Computed values

| compound | space group | experiment | functional | result |
|---|---|---|---|---|
| Ag2S | Cmcm | Ag2S (P21/c): band gap 1.14 eV | hybrid DFT (HSE06) | calculated electronic band gap 2.09 eV |
| La3RuAl3Sn2 | P-62m, hexagonal | - | DFT (r2SCAN) | modulus of elasticity in shear 41.2 GPa; modulus of elasticity 103 GPa; Poisson ratio (ν) 0.25; mass per unit volume 6.21 g/cm3; hydrostatic bulk modulus 66.2 GPa; universal elastic anisotropy (AU) 0.95 |
| MoFeNi2 | I4/mmm | - | DFT (r2SCAN) | fractional change in magnetic moment per fractional change in volume 1.99; hydrostatic bulk modulus 212 GPa |
| Fr3TlCl4 | P2/c, monoclinic | - | r²SCAN+rVV10 | n(Tl 6s) per atom summed over filled states 2.0; occupied Tl 6s band center relative to the valence band maximum -3.01 eV; n(Tl 6p) per atom summed over filled states 0.7; n(Cl 3p) per atom summed over filled states 5.7; occupied Cl 3p band center relative to the valence band maximum -1.09 eV |
| filled skutterudite EuPt4Ge12 | - | - | DFT (r2SCAN) | mass per unit volume 9.22 g/cm3 |
| CuRuO4 | Pnc2 | - | r²SCAN+U | n(Cu 3d) per atom summed over filled states 9.1; DOS-weighted average of E − EF over occupied Cu 3d states -4.36 eV; n(Ru 4d) per atom summed over filled states 5.5; DOS-weighted average of E − EF over occupied Ru 4d states -4.82 eV; n(O 2p) per atom summed over filled states 4.8; DOS-weighted average of E − EF over occupied O 2p states -4.05 eV |
| C14H15BrN2O4 | P21 | - | hybrid DFT (HSE06) | calculated electronic band gap 5.00 eV |
| Sc5Pd6Zn | Immm, orthorhombic | - | DFT (r2SCAN) | n(Sc 3d) per atom summed over filled states 1.8; DOS-weighted average of E − EF over occupied Sc 3d states -2.54 eV; n(Pd 4d) per atom summed over filled states 9.3; DOS-weighted average of E − EF over occupied Pd 4d states -3.67 eV; n(Zn 3d) per atom summed over filled states 10; DOS-weighted average of E − EF over occupied Zn 3d states -7.26 eV |
| C16H16N2O | P-1 | - | r²SCAN+rVV10 | hole effective mass at 14° from the c axis 5.6 m_e; mh* (29° from a*) 7.5 m_e; hole effective mass mh* at 3° from the b* axis 28 m_e |
| Sc2RhGa | P4/mmm, tetragonal | - | DFT (r2SCAN) | ε2 at 3 eV excluding the intraband (Drude) term 11; ε2 at 5 eV excluding the intraband (Drude) term 11 |
| LaNi2Sn | Pmma, orthorhombic | - | DFT (r2SCAN) | mean Bader basin volume V_Bader of La 22.6 Å3; mean Bader basin volume V_Bader of Ni 14.2 Å3; mean Bader basin volume V_Bader of Sn 28.2 Å3 |
| Sc2VO5 | Pna2_1, orthorhombic | - | r²SCAN+U | average Sc Bader charge 2.12 e; average V Bader charge 2.21 e; average O Bader charge -1.29 e |
| Ca2AgIn7 | P-4m2, tetragonal | - | DFT (r2SCAN) | hyperbolic bandwidth 0.12 eV; mean imaginary part of the interband dielectric function from 800 to 2500 nm 32 |
| BaMg2GeSi | I4mm | - | DFT (r2SCAN) | compression modulus 51 GPa |
| Y3Ni4In4 | Immm | - | DFT (r2SCAN) | Ni–In nearest-neighbor distance 2.61 Å; Y–Ni nearest-neighbor distance 2.91 Å |
| Sc5Ni2Ru | I4/mcm, tetragonal | - | DFT (r2SCAN) | ε2 at 0.5 eV excluding the intraband (Drude) term 76; ε2 at 0.75 eV excluding the intraband (Drude) term 50; ε2 at 1 eV excluding the intraband (Drude) term 36; ε2 at 1.25 eV excluding the intraband (Drude) term 26; ε2 at 1.5 eV excluding the intraband (Drude) term 22; ε2 at 2 eV excluding the intraband (Drude) term 22 |
| ScInVCl6 | P-31c, trigonal | - | r²SCAN+U+rVV10 | density-of-states mass of conduction electrons 7.9 m_e; Nc at 300 K 5.6e+20 per cm³; CB1–CB2 separation within the CBM spin channel 0.01 eV; hole mass 16 m_e; valence-band density-of-states effective mass 16 m_e; effective density of states in the valence band at 300 K 1.6e+21 per cm³ |
| Au3Zn8 | C2/m, monoclinic | - | DFT (r2SCAN) | elastic stiffness constant C11 196 GPa; elastic stiffness constant C12 98.9 GPa; elastic stiffness constant C13 76.5 GPa; elastic stiffness constant C22 154 GPa; elastic stiffness constant C23 108 GPa; elastic stiffness constant C33 159 GPa |
| KLuBeS3 | Cmcm, orthorhombic | - | DFT (r2SCAN) | abs(CQ) for Lu 993 MHz; highest NQR transition frequency for Lu 213 MHz; Vzz at the Be nucleus -0.41 ×10²¹ V/m²; quadrupole asymmetry parameter for beryllium 0.46; abs(CQ) for Be 0.525 MHz; highest NQR transition frequency for Be 0.272 MHz |
| rock-salt SnAs | - | - | DFT (r2SCAN) | ε2 at 0.5 eV excluding the intraband (Drude) term 0.00; ε2 at 0.75 eV excluding the intraband (Drude) term 0.00; ε2 at 1 eV excluding the intraband (Drude) term 0.33; ε2 at 1.25 eV excluding the intraband (Drude) term 4.0; ε2 at 1.5 eV excluding the intraband (Drude) term 30; ε2 at 2 eV excluding the intraband (Drude) term 52 |
| CaAg3Ni4O12 | Im-3, cubic | - | r²SCAN+U | magnetic moment 0.15 Bohr magnetons per atom |
| CsScBr4 | C2/c, monoclinic | - | r²SCAN+rVV10 | ΔE(VB1–VB2) 0.00 eV |
| C4H3FN2O2 | P2_1/c, monoclinic | - | DFT (r2SCAN) | r2SCAN band gap without spin-orbit coupling 3.51 eV |
| NbN | P-62m | - | DFT (r2SCAN) | hyperbolic bandwidth 0.00 eV; mean imaginary part of the interband dielectric function from 800 to 2500 nm 17 |